ZnInGaO₄ in R3m, lead atom occupying a zinc lattice site, ordered approximant, +2 charged defect, excl. free-carrier scattering, directional avg. | r²SCAN + T-matrix and Boltzmann transport (remark: this method missed its lab check on dopants that give free carriers; the defect's scattering is probably a little low; the real, disordered material conducts heat much less well) | defect density required to reduce the lattice thermal conductivity by 10% at room temperature 1.4e+19 cm⁻³ | defect density required to reduce the lattice thermal conductivity by 50% at room temperature 3.4e+20 cm⁻³
aqueous cleavage of the Ge-O bond of Ge(GeH3)2(OH)-OGeH3 (a cluster model of germanium's native oxide) by H2O2 (keeping its O-O bond), associative pathway, 3 additional explicit waters, etchant concentration 1 mol/L | ωB97M-V/SMD//B3LYP-D4 (remark: this method missed its lab check) | relative Gibbs energy of the pre-reactive complex (25 °C, separated reactants as zero) 15.8 kJ/mol | Gibbs free energy at 25 °C of adduct intermediate Int1 referenced to the infinitely separated reactants 89.3 kJ/mol | relative Gibbs energy of the adduct INT2 (25 °C, separated reactants as zero) 81.2 kJ/mol | Gibbs free energy at 25 °C of the 3rd activated complex (Ge-O bond scission plus 2 hydrogen transfers) minus that of the isolated reactants 90.5 kJ/mol | relative Gibbs energy of the post-reaction complex (25 °C, separated reactants as zero) 22.0 kJ/mol
amorphous oxide with a metal composition of In:Ga:Zn = 1:3:6, O atom (neighbours Ga at 1.93 Å (which has 4 O), Zn at 1.97 Å (4 O), Zn at 1.99 Å (3 O), In at 2.16 Å (5 O); 2.54 Å from the defect) at an O vacancy (charge +2; the missing O was bonded to 1 Ga and 3 Zn; nearest metals Zn at 2.0 Å, Zn at 2.5 Å, Zn at 2.8 Å, Zn at 2.8 Å and Ga at 3.0 Å) | r²SCAN with a full core hole (remark: such values missed their lab check; a learned potential made the glass; includes a lasting rearrangement of the glass) | oxygen K-edge absorption threshold shift ΔE relative to the same atom in the absence of the defect 0.04 eV | O K-edge XANES centroid shift (same atom, with defect minus without) -0.18 eV
reaction [Ni(C₃H₄N₂)₂(H₂O)₄]²⁺ + C₃H₄N₂ ⇌ [Ni(C₃H₄N₂)₃(H₂O)₃]²⁺ + H₂O in aqueous solution, ligand, in any protonation state: imidazole | PBE0-D3(BJ)/SMD//B3LYP-D4 with 12 explicit outer waters (remark: the same calculation in ωB97M-V/SMD missed its lab check; the method's mean absolute error on like measurements is 3.3 log units) | log10 K_assoc at T = 25 °C 2.2
subsurface interstitial O in stepped Rh(211), O coverage 9.9 atoms/nm² (7 per cell), most weakly bound atom at its most stable subsurface site within 2.15 Å of the surface, the rest staying adsorbed | rev-vdW-DF2 (remark: metastable, as a structure with another adatom moved lies lower) | largest O-induced displacement of a host atom (all O atoms in the cell combined) 1.00 angstrom | E_strain of the host lattice (whole cell, due to all O atoms) 3.95 eV
bare Ta(110) surface, band of the bend of CH bonded to two C and Ru (the 5th highest in wavenumber of 6 such; 2 modes per cell) at the reacting site after the step RuCp2 → Ru(C5H5)* + C5H5*, A_cell = 1.2 nm² | DFT-PBEsol (remark: not checked against measurements; the product may have lower forms) | infrared intensity per cell for polarization perpendicular to the surface 0.5 km/mol
aqueous cleavage of the Si-Si bond of SiH(OSiH3)(SiH3)-SiH3 (a cluster model of silicon's native oxide) by water (helped by H3PO4), 3 extra explicit H2O, [etchant] = 1 M, associative alternative to the lowest pathway found | LC-ωPBE-D3(BJ)/SMD//B3LYP-D4 (remark: this method missed its lab check) | Δ‡G at 25 °C (greatest increase from the reactants or any preceding local minimum) 140.3 kJ/mol
bare W(110) following bromine adsorption, 4.7 × 10¹⁴ cm⁻² Br added, reaction Br(g) → Br(surface), A = 0.85 nm² per surface cell | r²SCAN+rVV10 (remark: this method missed its lab check) | mean reaction energy between zero coverage and this coverage -4.05 eV